First-principles data

the gas-phase ligand exchange TiF4 + BH3 → TiHF3 + BH2F by collision-limit rate theory on ωB97M-V//ωB97X-D3(BJ) (remark: not checked against measurements; no saddle was found, and the real rate may be far lower) => log10 rate constant (upper bound, cm3 molecule-1 s-1, 100 °C, high-P limit) -13.7, log10 rate constant (upper bound, cm3 molecule-1 s-1, 200 °C, high-P limit) -12.4, log10 rate constant (upper bound, cm3 molecule-1 s-1, 300 °C, high-P limit) -11.6, log10 rate constant (upper bound, cm3 molecule-1 s-1, 400 °C, high-P limit) -11.0
ligand-exchange pathway from CuI + Si$_2$H$_6$ to CuH + SiH$_3$SiH$_2$I in the gas phase by collision-limit rate theory on CCSD(T)//ωB97X-D3(BJ) (remark: not checked against measurements; no saddle was found, and the real rate may be far lower) => log10 rate constant (upper bound, cm3 molecule-1 s-1, 100 °C, high-P limit) -20.8, log10 rate constant (upper bound, cm3 molecule-1 s-1, 200 °C, high-P limit) -18.3, log10 rate constant (upper bound, cm3 molecule-1 s-1, 300 °C, high-P limit) -16.7, log10 rate constant (upper bound, cm3 molecule-1 s-1, 400 °C, high-P limit) -15.5
ligand-exchange pathway from HfI$_4$ + Al(CH$_3$)$_2$Cl to HfClI$_3$ + Al(CH$_3$)$_2$I in the gas phase by collision-limit rate theory on PBE0-D3(BJ)//ωB97X-D3(BJ) (remark: not checked against measurements; no saddle was found, and the real rate may be far lower) => log10 rate constant (upper bound, cm3 molecule-1 s-1, 100 °C, high-P limit) -9.6, log10 rate constant (upper bound, cm3 molecule-1 s-1, 200 °C, high-P limit) -9.6, log10 rate constant (upper bound, cm3 molecule-1 s-1, 300 °C, high-P limit) -9.6, log10 rate constant (upper bound, cm3 molecule-1 s-1, 400 °C, high-P limit) -9.5